Computed values

An ordered monolayer of the phosphonic acid C18H39O3P (R-PO(OH)2 → RPO3H* + ½ H2, R = octadecyl) on clean W(110) (2-molecule cell, 4.04 molecules/nm²) was studied in rev-vdW-DF2 (remark: this kind of calculation missed its lab check; such tilts were far too large), where its mean θ_tilt (tail axis to surface normal) equals 44.5 °.